First-principles data

| Crystal | Space group | Functional | Remark | Formation energy [eV per atom] |
|---|---|---|---|---|
| CoNi3Al2 | P4mm | LDA | doubtful: it includes the strain energy of another functional's geometry | -0.40 |
| YNiIn | P63/mmc | LDA | doubtful: it includes the strain energy of another functional's geometry | -0.41 |
| Rh4Ni | R-3m | PBEsol | - | 0.03 |
| CoAgSn6 | R-3 | rev-vdW-DF2 | doubtful: it includes the strain energy of another functional's geometry | 0.02 |